Computed values

A neutral titanium vacancy (site 2 of 2) in Ti4SnTe8 (No. 166) (26-atom supercell) was studied in HISS (remark: doubtful: the moment doesn't fit the electron count, so bands are partly filled on this k-mesh), where its calculated HOMO-LUMO energy gap ΔEHL equals 0.000 eV, its net μ_spin per cell equals 1.5 μB and its maximum local spin moment equals 0.953 μB.
Within HSE06+D3(BJ), bismuth substituting for tellurium (site 1 of 4) in AuGaTe2 (No. 1) (substitution level 1/12) is found to have a calculated HOMO-LUMO energy gap ΔEHL of 0.000 eV.
A neutral tellurium vacancy (site 6 of 6) in BeHg2Te3 (No. 156) (36-atom supercell) was studied in DFT-r2SCAN, where its calculated HOMO-LUMO energy gap ΔEHL equals 0.096 eV.
N substituting for O in SrIn2O4 (Fd-3m) (1 in 16) was studied in DFT-PBEsol, where its calculated HOMO-LUMO energy gap ΔEHL equals 0.398 eV.
In6PAs2Sb3 (P1) was studied in DFT-HSE06, where its calculated HOMO-LUMO energy gap ΔEHL equals 0.106 eV.
Co substituting for Pt (site 3 of 3) in PtS (P42/m) (12.5% Co) was studied in WC, where its calculated HOMO-LUMO energy gap ΔEHL equals 0.000 eV.
A neutral Cl vacancy in Al2Te2ClI (Cm) (36-atom cell) was studied in DFT (LDA), where its calculated HOMO-LUMO energy gap ΔEHL equals 0.509 eV.
Within DFT-r2SCAN, arsenic substituting for selenium in HfSeTe (No. 119) (substitution level 1/8) is found to have a calculated HOMO-LUMO energy gap ΔEHL of 0.000 eV.